First-principles data

Q: What does PET-MAD-S 1.6 (machine-learned potential) give for gold incorporated on the iridium sublattice (AuIr) in monoclinic Ir2Mg2Si (C2/m) (1 of 12 replaced)?
A: The substitution energy is 1.0 eV.